DFT results

[hybrid DFT (HSE06)] Pb2HfSnO6 in R3: a = 5.792 Å, length of lattice vector c = 14.33 Å
[DFT (PBEsol)] PtSiS, film with its surfaces parallel to the (100) planes, thickness ≈ 9 Å: a = 5.714 Å, lattice parameter b = 5.828 Å, average distance from each atom to its closest neighbor = 2.213 Å, geometric thickness (center to center of the outermost atoms) = 7.157 Å
[DFT (r2SCAN)] WCr in Pm-3m, vanadium at the W position, 12.5% V doping: a = 2.999 Å, doped-site bond distance d_avg, averaged over the 8 nearest neighbours = 2.582 Å, atomic volume change ΔΩ/Ω_0 = -1.153 %
[DFT (PBEsol)] AgCl in R3m: a = 4.178 Å, length of lattice vector c = 40.47 Å, crystal density = 4.668 g/cm3, average distance from each atom to its closest neighbor = 2.546 Å, min. internuclear distance = 2.545 Å [observed: AgCl (Fm-3m): density 5.578 g/cm³]